Formula  Symmetry  Case  Functional  Remark  Result
Cd₂Si₂As₃I₃  Cm  in the unit cell of Cd₂Si₂As₃Br₃  rev-vdW-DF2  -  mean density of states in a window of roughly ±0.2 eV centred on EF 0.303 states/eV per atom
Zn₃Se₂Te  P-3m1  in the unit cell of Sn₃Se₂Te  DFT-PBE  -  mean density of states in a window of roughly ±0.2 eV centred on EF 0.431 states/eV per atom
TaMoC₂  P4/mmm  in the unit cell of ZrTaC₂  DFT-r2SCAN  -  mean density of states in a window of roughly ±0.2 eV centred on EF 0.527 states/eV per atom; Fermi-surface average of vF 6.219 10⁵ m/s; G_VRH 149.0 GPa; polycrystalline Young's modulus (Hill) 361.4 GPa; elastic stiffness constant C11 398.6 GPa; elastic stiffness constant C12 114.8 GPa
PbGeS2Se2  -  sheet, on the lattice of SnGeS2Se2  DFT-PBEsol  -  mean density of states in a window of roughly ±0.2 eV centred on EF 0.331 states/eV per atom
C40 niobium disilicide  P6₄22  -3.6% biaxial strain parallel to (0001)  DFT (LDA)  -  mean density of states in a window of roughly ±0.2 eV centred on EF 0.439 states/eV per atom
Na₂TiWO₆  P4/mmm  -  DFT-PBEsol  -  mean density of states in a window of roughly ±0.2 eV centred on EF 0.070 states/eV per atom
SrCu₂As₂  P-3m1  -2.4% biaxial strain parallel to (0001)  DFT-r2SCAN  -  mean density of states in a window of roughly ±0.2 eV centred on EF 0.536 states/eV per atom; E_strained − E_unstrained 7.241 meV/atom; average in-plane stress (σxx + σyy)/2 (tensile > 0) -2.509 GPa
LiIrGa2  Fm-3m  -  DFT (LDA)  -  mean density of states in a window of roughly ±0.2 eV centred on EF 0.380 states/eV per atom; Fermi-surface average of vF 8.262 10⁵ m/s; G_VRH 43.38 GPa; polycrystalline Young's modulus (Hill) 118.7 GPa; elastic stiffness constant C11 167.7 GPa; elastic stiffness constant C12 141.4 GPa
Au₈S  Immm  Immm starting geometry  r2SCAN+D3(BJ)  -  mean density of states in a window of roughly ±0.2 eV centred on EF 0.290 states/eV per atom
TaWMoS₆  P3m1  -1.5% biaxial strain parallel to (0001)  DFT (LDA)  -  mean density of states in a window of roughly ±0.2 eV centred on EF 0.263 states/eV per atom
VSSe  -  ultrathin sheet, in the unit cell of MoSSe  DFT-PBE  -  mean density of states in a window of roughly ±0.2 eV centred on EF 0.389 states/eV per atom; spin polarization around the Fermi energy -10.24 %; largest on-site spin moment 0.724 Bohr magnetons
Pb2TiTaO6  P4/mmm  -0.5% uniaxial strain along [100]  TPSS  -  mean density of states in a window of roughly ±0.2 eV centred on EF 0.287 states/eV per atom; spin polarization around the Fermi energy 24.84 %
SnMoS₄  Cm  uniaxial [010] strain of +1.6%, laterally clamped  DFT (LDA)  -  mean density of states in a window of roughly ±0.2 eV centred on EF 0.314 states/eV per atom; E_strained − E_unstrained 2.210 meV/atom; σ (uniaxial, tension positive) 2.305 GPa
TiVFe₂  P4/mmm  +2% biaxial strain parallel to (001)  DFT (LDA)  -  mean density of states in a window of roughly ±0.2 eV centred on EF 1.069 states/eV per atom; Fermi-surface average of vF 2.218 10⁵ m/s; spin polarization around the Fermi energy 41.28 %; largest on-site spin moment 0.345 Bohr magnetons
AuSn₈Sb  C222  -  r2SCAN+rVV10  doubtful  mean density of states in a window of roughly ±0.2 eV centred on EF 0.513 states/eV per atom
CuMnP  P4/nmm  ε_[100] = -1.2%, uniaxial  DFT-PBE  -  mean density of states in a window of roughly ±0.2 eV centred on EF 0.304 states/eV per atom; largest on-site spin moment 2.808 Bohr magnetons; E_strained − E_unstrained 0.823 meV/atom; σ (uniaxial, tension positive) -1.536 GPa
TaTiRu₂  P4/mmm  -  DFT-PBEsol  -  mean density of states in a window of roughly ±0.2 eV centred on EF 0.777 states/eV per atom; Fermi-surface average of vF 3.150 10⁵ m/s
Re₂OsB₂  P4/mbm  -  r2SCAN+rVV10  -  mean density of states in a window of roughly ±0.2 eV centred on EF 0.522 states/eV per atom
L11 NiCu  R-3m  at 1.5 gigapascals  r2SCAN+rVV10  doubtful  mean density of states in a window of roughly ±0.2 eV centred on EF 0.742 states/eV per atom; spin polarization around the Fermi energy -42.42 %
gold dioxide  Cmcm  -  r2SCAN+rVV10  -  mean density of states in a window of roughly ±0.2 eV centred on EF 0.691 states/eV per atom
Nb₂CN  P4/mmm  +4.5% shear deformation between [001] and [110]  r2SCAN+rVV10  doubtful: the differences between the cells may be largely numerical noise or rounding  mean density of states in a window of roughly ±0.2 eV centred on EF 0.433 states/eV per atom
ZrCu  P4/nmm  -  DFT-r2SCAN  -  mean density of states in a window of roughly ±0.2 eV centred on EF 0.554 states/eV per atom; Fermi-surface average of vF 4.961 10⁵ m/s
Pb2Ir2O5  P4/mmm  -  SCAN  -  mean density of states in a window of roughly ±0.2 eV centred on EF 0.466 states/eV per atom; spin polarization around the Fermi energy -48.03 %; largest on-site spin moment 0.723 Bohr magnetons
AgGa₄  P-6m2  in the unit cell of AgAl₄  DFT-PBEsol  -  mean density of states in a window of roughly ±0.2 eV centred on EF 0.334 states/eV per atom
LaCuSn  P6₃/mmc  -  PBE+D3(BJ)  doubtful  mean density of states in a window of roughly ±0.2 eV centred on EF 0.269 states/eV per atom
AuInS₂  P3m1  -  DFT (LDA)  -  mean density of states in a window of roughly ±0.2 eV centred on EF 0.175 states/eV per atom; Fermi-surface average of vF 3.681 10⁵ m/s
PtSn₄  Ccce  -  DFT-PBEsol  -  mean density of states in a window of roughly ±0.2 eV centred on EF 0.343 states/eV per atom
face-centered cubic palladium  -  -  DFT (LDA)  -  mean density of states in a window of roughly ±0.2 eV centred on EF 2.121 states/eV per atom; Fermi-surface average of vF 2.971 10⁵ m/s
Hf₂SSe₂Te  -  ultrathin sheet, in-plane εxx = εyy = +0.8%  DFT-PBEsol  doubtful  mean density of states in a window of roughly ±0.2 eV centred on EF 0.093 states/eV per atom
TaNbP₂  R-3m  in the unit cell of TaNbAs₂  DFT-PBEsol  -  mean density of states in a window of roughly ±0.2 eV centred on EF 0.849 states/eV per atom
Ni₄AuCuSn₂  R-3m  +4.5% biaxial (0001) strain at constant perpendicular cell length  DFT-r2SCAN  -  mean density of states in a window of roughly ±0.2 eV centred on EF 0.547 states/eV per atom
Co₃Al₄  Cm  -  DFT-PBEsol  -  mean density of states in a window of roughly ±0.2 eV centred on EF 0.632 states/eV per atom